First-principles data

MgTe, thin (10-10)-oriented layer, thickness ≈ 12 Å by PBE+D3+SOC -> EA 3.22 eV
LuYIr6B2C2 in P-6m2, No. 187 by DFT (PBE) -> mass density 15.26 g/cm^3, mean nearest-neighbour (NN) spacing 2.364 Å, lattice parameter along the a axis 5.391 Å, unit-cell parameter c 6.324 Å, mean separation ⟨d⟩ between boron and its 6 closest neighbors 2.218 Å, mean separation ⟨d⟩ between carbon and its 6 closest neighbors 2.218 Å
(010) TiVSi4 surface in P21/m, No. 11, 5.3 Å slab by r2SCAN meta-GGA -> vacuum work function 4.64 eV
(10-10) ZnO surface, 8.5 Å slab by r2SCANh+D4 -> calculated energy band gap 2.25 eV [expt.: bulk ZnO (P63mc): band gap = 3.2 eV (bulk)]